crystal  space group  functional  modulus of elasticity in shear [GPa]  Young's modulus [GPa]  transverse contraction ratio  ρ [g/cc]  B [GPa]  universal elastic anisotropy (AU)  expt.
cesium gadolinium mercury selenide (CsGdHgSe₃)  Cmcm  r²SCAN+rVV10  17.7  43.7  0.24  6.45  26.2  0.81  density 6.405 g/cm³ (orthorhombic, 153 K, calculated from X-ray cell)
ordered BaTe₀.₂S₀.₈  C2/m  r²SCAN+rVV10  24.3  61.1  0.26  4.53  42.2  1.0  -
La-Ag-Zn compound LaAg₂Zn₂  I4/mmm  DFT (r2SCAN)  17.7  49.2  0.39  7.75  74.5  1.0  -
MnFeP2  Pmc21  DFT (r2SCAN)  128  298  0.16  6.06  146  0.21  -
tantalum tungsten boride (Ta₃WB₄)  Pm  DFT (r2SCAN)  222  539  0.21  14.5  315  0.08  -
KAs4O6Br  P6/mmm  r²SCAN+rVV10  21.3  55.6  0.31  4.06  35.2  11  -
Ru-Al compound RuAl₄  Cm  DFT (r2SCAN)  68.1  175  0.28  4.66  135  0.24  -
Y-Mg-Ga compound YMgGa₄  Immm  DFT (r2SCAN)  50.5  122  0.21  5.68  70.3  0.15  -
nickel uranium oxide (NiU₂O₆)  P321  r²SCAN+U  59.7  158  0.32  8.78  150  0.58  -
La3Ni2Ge7  Cmmm  DFT (r2SCAN)  54.4  136  0.25  7.17  90.4  0.10  -
Li-Er-Sn compound LiErSn  P6₃mc  DFT (r2SCAN)  47.8  113  0.18  7.21  59.0  0.09  -
C₂S₂Cl₄  P2₁/c  r²SCAN+rVV10  6.0  15.3  0.28  2.23  11.2  2.4  -
SrLa4Y3Se8  R-3m  r²SCAN+rVV10  37.3  96.0  0.29  6.04  75.3  2.9  -
titanium vanadium oxide (TiV₂O₆)  C2/m  r²SCAN+U  31.5  87.4  0.39  3.61  122  7.5  -
Mg-Pd-Pt compound MgPd₄Pt₄  I4/mmm  DFT (r2SCAN)  70.2  189  0.34  15  202  0.89  -
La-Co-In compound LaCoIn₂  Cmcm  DFT (r2SCAN)  32.5  84.5  0.30  8.07  70.5  1.3  -
Mg-Rh-Ga compound MgRh₂Ga₂  P4/mbm  DFT (r2SCAN)  39.5  109  0.38  8.27  158  14  -
Zr-Co-Cu compound Zr₆CoCu  I4/mmm  DFT (r2SCAN)  49.7  129  0.30  6.95  106  0.39  -
Sr-Ir-Al compound SrIrAl₂  Cmcm  DFT (r2SCAN)  39.0  97.7  0.25  6.24  63.0  1.1  -
A15 Nb₃Rh  -  DFT (r2SCAN)  94.4  247  0.31  9.29  213  0.62  -
Sc₃BO₆  Cmc2₁  DFT (r2SCAN)  85.0  220  0.29  3.98  172  0.70  -
Re₂O₅(SO₄)₂  Pba2  r²SCAN+rVV10  19.2  45.0  0.17  4.54  20.4  1.7  -
Ti₄NbC₃N₂  R3̄m  DFT (r2SCAN)  207  500  0.21  5.72  285  0.01  -
Ba2YAlS5  Cmc21  r²SCAN+rVV10  25.0  63.8  0.27  3.91  46.3  0.89  -
RhGeRuO₆  P4₂nm  DFT (r2SCAN)  123  319  0.30  6.81  259  1.6  -
Ti-Ta-Ir compound TiTa₂Ir  Ama2  DFT (r2SCAN)  109  284  0.30  15.2  234  0.40  -
Ba₂SiN₂  Cmce  DFT (r2SCAN)  20.2  53.9  0.33  5.05  50.4  1.5  -
BaGeTeO₆  P6̄c2  DFT (r2SCAN)  47.6  124  0.30  5.46  99.3  0.65  -
C₁₄H₈Mn₂MoN₁₂  P1̄  r²SCAN+rVV10  11.1  28.2  0.27  1.91  19.6  1.7  -
Cr2Ti7O17  P-1  r²SCAN+U  113  289  0.27  4.38  208  0.77  -
lithium manganese vanadium fluoride (LiMnVF₆)  P4₂nm  r²SCAN+U  28.4  75.8  0.33  3.59  75.4  1.3  LiMnVF6 (trigonal, LiMnGaF6 type, P321): density 3.705 g/cm³ (X-ray density)
S  P2₁2₁2₁  r²SCAN+rVV10  6.9  16.8  0.21  2.17  9.6  0.98  S (Fddd): Young's modulus 19.5 GPa; S (amorphous, glassy): Poisson's ratio 0.379 (273 K), bulk modulus 7.9 GPa (273 K); S (orthorhombic, Fddd): shear modulus 5.3 GPa (single crystal, 298 K, isotropic aggregate value); S (rhombic α, Fddd): density 2.07 g/cm³ (293 K)